First-principles data

compound  system  functional  remark  surface binding energy of the solute relative to an interstitial site in bulk W, negative for binding, at the most stable site on either fracture surface [eV]
W Σ7 (321)[-111] symmetric tilt GB (bcc) containing B  1 solute atom per 0.94 nm²  r2SCAN  not checked against measurements  -2.77